compound  space group  case  method  energy of substitution [eV]
2H-BaNiO3  P63/mmc  Cd substituting for Ni, 1 in 6  r2SCAN  3.52